compound & case & theory & remark & quadrupole coupling C_Q of ⁶⁷Zn [MHz] \\
\hline
low-density non-crystalline InGaZnO4 (mass density 5.24 g/cm³) & Zn atom (bonded to 4 O at 1.90 to 2.08 Å), melt-quench model no. 7, without defects & r2SCAN with semicore states & such values missed their lab check; a learned potential made the glass; the sign means little, as η is near 1 & -20.2 \\
amorphous In-Ga-Zn oxide (In:Ga:Zn = 2:1:2) & Zn atom (bonded to 4 O at 1.95 to 2.09 Å), defect-free, quenched sample 3 & HSE06 on r2SCAN geometries & such values missed their lab check; a learned potential made the glass; the sign means little, as η is near 1 & 18.6 \\
amorphous InGaZnO_x (In/Ga/Zn molar ratio 4/2/3) & Zn atom (bonded to 4 O; 3.21 Å from the defect) at an O vacancy holding two H (charge 0; as two H on metals; the missing O was bonded to 4 In; nearest metals In at 2.1 Å, In at 2.2 Å, In at 2.6 Å, In at 2.6 Å and In at 3.3 Å) & HSE06 on r2SCAN geometries & such values missed their lab check; a learned potential made the glass & -23.8 \\
a-InZnO (In:Zn = 1:1) & Zn atom (bonded to 4 O; 2.66 Å from the defect) at interstitial H (charge +1; as a hydroxyl; nearest metals Zn at 2.5 Å, Zn at 2.6 Å, Zn at 2.6 Å, Zn at 2.7 Å and Zn at 2.7 Å) & HSE06 on r2SCAN geometries & such values missed their lab check; a learned potential made the glass; the structure isn't a minimum in HSE06; includes a lasting rearrangement of the glass & 31.3 \\